NbBGe$_{2}$ (space group R3m) by DFT-PBEsol → formation energy per atom 0.10 eV/atom
Ni$_{2}$IrPtSi$_{4}$ (space group Pm) by DFT-r2SCAN (remark: doubtful: it includes the strain energy of another functional's geometry) → formation energy per atom -0.61 eV/atom
V$_{2}$Ni (space group Fm-3m) by DFT-PBEsol → formation energy per atom 0.49 eV/atom
Ta$_{6}$CN$_{2}$ (space group C2/m) by DFT-r2SCAN → formation energy per atom -0.87 eV/atom
argutite (GeO$_{2}$) by DFT-PBE → formation energy per atom -1.58 eV/atom [experiment: formation enthalpy = -580.2 kJ/mol (crII, 298.15 K)]
Ge4Si (space group I-4m2) by DFT-r2SCAN → formation energy per atom 0.01 eV/atom
wurtzite GaN (space group P6$_{3}$mc) by SCAN → formation energy per atom -0.57 eV/atom [experiment: formation enthalpy = -160 kJ/mol, or -0.85 eV/atom]
PtTiS$_{2}$Se$_{2}$ (space group P2/m) by r2SCAN+D3(BJ)-ATM → formation energy per atom -0.90 eV/atom